Simulation summary

Within PBEsol, HfNbN2 (hafnium niobium nitride) [#59] is found to have a heat of formation of -1.5 eV atom⁻¹.
Within PBEsol, intermetallic CaMgZn2Al [#119] is found to have a DOS within ~0.2 eV of E_F of 0.495 states/eV per atom, a free-carrier plasma energy averaged over all directions of 6.208 eV, an in-plane Drude plasma frequency of 6.043 eV, a c-axis Drude plasma frequency of 6.526 eV, a ρ_0λ averaged over transport directions of 10.54 10⁻¹⁶ Ω m² and a resistivity–mean free path product in the basal plane of 10.48 10⁻¹⁶ Ω m².
Sr6PbO8 [Fm-3m] was studied in HSE06, where its computed minimum direct band gap equals 3.059 eV.
InAl5As3Bi3 [#156] was studied in r2SCAN, where its lowest q = 0 optical phonon frequency ν_opt (minus sign if imaginary) equals 27.39 1/cm, its average lattice thermal conductivity at 300 K equals 15.02 W/mK, its phonon thermal conductivity κ_ph in the plane normal to c at 300 K equals 18.03 W/mK and its mean phonon thermal conductivity κ_ph at 300 K, excluding phonon-isotope scattering equals 15.03 W/mK.
Within r2SCAN+D3(BJ), LuH2Br [R-3m] is found to have an atomic volume of 14 Å³ per atom.
Within mBEEF, Sc3Al [Pm-3m] is found to have a DOS within ~0.2 eV of E_F of 1.465 states/eV per atom and a Fermi velocity averaged over the Fermi surface of 2.354 10⁵ m/s.
Within HSE06, intermetallic Ag3AuInSn [#156] is found to have a DOS within ~0.2 eV of E_F of 0.273 states/eV per atom.
HfSi2 (hafnium silicide) [#63] (on the lattice of NbSi2) was studied in PET-OMat-S (machine-learned potential) (remark: without LO-TO splitting), where its highest Γ-point phonon frequency equals 471 1/cm.
Within WC, Cu2MnZrTe4 (copper manganese zirconium telluride) [#42] is found to have a net spin moment of 0.0 μ_B/atom.
Within r2SCAN, Zr4GaSnC2 (zirconium gallium tin carbide) [#187] is found to have an atomic volume of 18 Å³ per atom.
Within LDA, intermetallic LaScNi2Al2 [#164] is found to have a DOS within ~0.2 eV of E_F of 0.777 states/eV per atom.
Within PBEsol+DMFT, V6N (vanadium nitride) [#162] is found to have a maximum PM-phase persistent d-shell moment of 0.298 Bohr magnetons, a largest instantaneous d-shell magnetic moment of 1.913 Bohr magnetons and an effective mass enhancement of 1.386.
NaCd2InSe3S [#8] (on the lattice of NaCd2GaSe3S) was studied in HSE06, where its computed bandgap equals 2.1 eV.
Mg2SO [#65] was studied in r2SCAN+D3(BJ), where its average high-frequency dielectric constant equals 3.424 and its directionally averaged long-wavelength refractive index equals 1.850.
Within r2SCAN, Mg2InSbO6 [R3] is found to have a heat of formation of -2.2 eV atom⁻¹.
Within PBEsol, Na2Li2BaP2 (sodium lithium barium phosphide) [#166] (remark: doubtful) is found to have a m_h* (harmonic average over directions) of 0.457 m₀.
Within PET-OMAD-S (machine-learned potential), Sb4AlNAs4 [#82] (+1% uniaxial strain along [110]) (remark: doubtful: the cells may differ in a second way, such as a distortion that only some of them made, so their differences needn't come from the stated change) is found to have an atomic volume of 24 Å³ per atom.
Within PET-MAD-S 1.6 (machine-learned potential), Sr2CdSb2 (strontium cadmium antimonide) [#36] (+1% uniaxial strain along [001], other dimensions held) (remark: without LO-TO splitting) is found to have a highest Γ-point phonon frequency of 157 1/cm.
Within LMBJ, ZnSiN2 [#160] is found to have a m_h* (harmonic average over directions) of 0.812 m₀.
GaClBrI [#11] was studied in rVV10, where its atomic volume equals 34 Å³ per atom.
In2AlP2As [#156] (-0.5% biaxial strain in the (0001) plane) was studied in GFN1-xTB (tight binding), where its atomic volume equals 24 Å³ per atom.
kesterite Cu2ZnGeS4 [I-4] (+3% biaxial strain in the (110) plane, other dimensions held) was studied in r2SCAN, where its lowest q = 0 optical phonon frequency ν_opt (minus sign if imaginary) equals 75.35 1/cm.
Pb2Sn4Se5Te [#156] was studied in AK13, where its conduction-band effective mass equals 0.24 m₀.
MgZnSn2Sb4 (magnesium zinc tin antimonide) [#82] (at 4.5 GPa) was studied in GAM, where its computed bandgap equals 0.3 eV.
GaAlNP [#156] was studied in HISS, where its atomic volume equals 15 Å³ per atom.
Within PBEsol, AgF2H [#194] is found to have a heat of formation of -1.3 eV atom⁻¹.
Within HSE03+SOC, Ca2HfZrSbP3 [#6] (+1% biaxial strain in the (001) plane) is found to have a computed bandgap of 0.0 eV.
B8As7P [#156] was studied in r2SCAN, where its average lattice thermal conductivity at 300 K equals 321.1 W/mK, its phonon thermal conductivity κ_ph in the plane normal to c at 300 K equals 328.1 W/mK, its lattice thermal conductivity in the c direction at 300 K equals 306.9 W/mK and its mean phonon thermal conductivity κ_ph at 300 K, excluding phonon-isotope scattering equals 341.2 W/mK.
Si4GeC3 [#215] was studied in PBEsol, where its DOS within ~0.2 eV of E_F equals 0.144 states/eV per atom.
Ni2Ga2Ge (nickel gallium germanide) [#164] was studied in SevenNet-0 (machine-learned potential), where its stiffness matrix element C44 equals 27.63 GPa, its Poisson's ratio ν_H in the Hill approximation equals 0.391, its aggregate compressional wave velocity V_P equals 4.653 km s⁻¹, its transverse elastic wave velocity in the polycrystal equals 1.968 km s⁻¹ and its Debye characteristic temperature from elastic data equals 273.5 K.
Within PBEsol, HgPbSe2 (mercury lead selenide) [#115] (+1% biaxial strain in the (110) plane) is found to have an atomic volume of 34 Å³ per atom.
InAl6P6As [#160] was studied in HSE06, where its computed minimum direct band gap equals 2.841 eV.